Task: estimate the PET-MAD-S 1.6 (machine-learned potential) result for substitutional phosphorus on the germanium site (site 4 of 7) in ordered Sn$_{0.1}$Ge$_{0.7}$Si$_{0.2}$ in Cm, #8 (substituted fraction x = 1/21).
Answer: energy of substitution 0.46 eV

Task: estimate the DFT-PBE result for a CoNiGeSi(010) slab in Pmc2$_1$, #26 (11.8 Å thick film).
Answer: average DOS within approximately ±0.2 eV of the Fermi level 0.385 states/eV per atom

Task: estimate the DFT-PBE result for substitutional arsenic on the silicon site (next to 3 Hf, 4 Ir and 3 Si) in HfIrSi$_2$ in Pmn2$_1$, #31 (substituted fraction x = 1/16).
Answer: average DOS within approximately ±0.4 eV of the Fermi level 0.405 states/eV per atom

Q: What does GLLB-SC give for a Sc$_2$GaN$_3$(10-10) slab in P-3m1, #164 (5.4 Å thick film)?
A: The calculated energy band gap is 3.80 eV.

Task: estimate the DFT (LDA) result for substitutional chlorine on the sulfur site (site 3 of 3) in ordered In$_{0.5}$Ga$_{0.5}$S$_{0.75}$Se$_{0.25}$ in P3m1, #156 (substituted fraction x = 1/12) (remark: doubtful).
Answer: net spin magnetisation per cell 0.093 μ_B and maximum spin magnetic moment on a single atom 0.006 μ_B

Task: estimate the DFT-PBEsol result for ordered Sn$_{0.0625}$Ge$_{0.0625}$Si$_{0.875}$ in Amm2, #38 (remark: doubtful: the gap is so narrow that the bands may be inverted).
Answer: conduction-band effective mass 0.30 m_e

Task: estimate the AM05 result for a neutral niobium vacancy (site 2 of 4) in ordered NbAs$_{0.25}$P$_{0.75}$ in Cm, #8 (24 atoms per supercell).
Answer: average DOS within approximately ±0.4 eV of the Fermi level 0.521 states/eV per atom

Task: estimate the DFT-PBEsol result for Si substituting for In (4-fold site) in In2GaAlO6 in Cm (1 in 6).
Answer: calculated maximum gap around the Fermi energy 1.730 eV and calculated electronic gap between occupied and empty levels 0.000 eV